Calculated properties

## α-cristobalite SiO$_2$(101) surface with 4.9 single silanol groups per nm², band of the O-H stretch of OH bonded to Al (2 modes per cell) at the reacting site before the step Al-O-H* + HfCl4 → Al-O-HfCl3* + HCl (earlier: AlMe3 monomer binds at O-H and loses Me as CH4, then H2O replaces the grafted group's Me with OH, releasing CH4 (twice)), A$_{cell}$ = 1.6 nm²
DFT-PBEsol results
remark: such values missed their lab check in r2SCAN+rVV10
harmonic freq. (intensity-weighted avg.): 3784 cm^-1